TaAl3 (I4/mmm, No. 139), D0₂₂-type, tensile strain along [100] with all other stress components relaxed
functional: r²SCAN
remark: past the first instability in r2SCAN
volume change (at 13.8% tensile strain): 7.7 %
volume change (at 14.6% tensile strain): 8.1 %
volume change (at 15% tensile strain): 8.1 %
volume change (at 15.6% tensile strain): 8.2 %
volume change (at 16.2% tensile strain): 7.6 %
volume change (at 17.5% tensile strain): 1.5 %